1. GeSi7 (space group P-4m2), neutral Ge-on-Si antisite (site 1 of 4), 64-atom cell, Ge-rich: DFT (LDA) (remark: doubtful: it includes the strain energy of another functional's geometry) formation energy E<sub>f</sub> 0.02 eV
2. orthorhombic ordered Cd<sub>0.5</sub>Hg<sub>0.5</sub>S<sub>0.25</sub>Te<sub>0.75</sub> (space group No. 25), neutral mercury monovacancy (next to 4 Te), 32-atom cell: hybrid DFT (HSE06) calculated largest gap near E<sub>F</sub> 0.766 eV, calculated electronic gap between occupied and empty levels 0.000 eV
3. PtAl4Si (space group P4/mmm), neutral Pt vacancy, 24-atom cell, from the pure elements: DFT (LDA) (remark: doubtful: it includes the strain energy of another functional's geometry) formation energy E<sub>f</sub> 4.72 eV
4. tetragonal SrCuF<sub>4</sub> (space group No. 140), manganese on the copper site, 1 in 4: hybrid DFT (HSE06) calculated electronic gap between occupied and empty levels 2.809 eV, net spin magnetisation per cell 8 Bohr magnetons, largest on-site spin moment 4.630 Bohr magnetons
5. tetragonal NaAuC<sub>2</sub>(110) surface (space group No. 123), 7.9 Å film: DFT (LDA) calculated minimum direct energy gap 1.193 eV
6. rhombohedral RbHoS<sub>2</sub>(11-20) surface (space group No. 166), 6.0 Å film: DFT (PBEsol) (remark: not the ground state) total magnetic moment per atom 1.00 Bohr magnetons per atom
7. orthorhombic CaMgS<sub>2</sub>(001) surface (space group No. 63), 16.4 Å film: hybrid DFT (HSE06) average nearest-neighbor distance ⟨d<sub>NN</sub>⟩ 2.537 Å, distance between the top and bottom atomic planes of the slab 13.95 Å, minimum interatomic distance 2.420 Å
8. RaCd2As2 (space group P-3m1), Si substituting for As, 16.7% Si: hybrid DFT (HSE06) calculated largest gap near E<sub>F</sub> 0.487 eV, calculated electronic gap between occupied and empty levels 0.000 eV
9. trigonal NaCuTiF<sub>6</sub> (space group No. 149): hybrid DFT (HSE06) heat of formation -2.92 eV per atom
10. Mo2CrPtN (space group P4/mmm), neutral Mo-on-Pt antisite, 30-atom cell: r2SCAN+rVV10 (remark: doubtful) density of states N(E) averaged over approximately E<sub>F</sub> ± 0.4 eV 0.662 states/eV per atom, spin polarisation in the vicinity of the Fermi level -4.83 %, net spin magnetisation per cell 7.763 Bohr magnetons, largest on-site spin moment 2.357 Bohr magnetons
11. monoclinic LiLa<sub>2</sub>ReO<sub>6</sub>(010) surface (space group No. 14), 8.5 Å film: DFT (r2SCAN) ionization energy 4.55 eV
12. CsScCdCl6 (space group P312): PET-OMat-S (machine-learned potential) heat of formation -1.98 eV per atom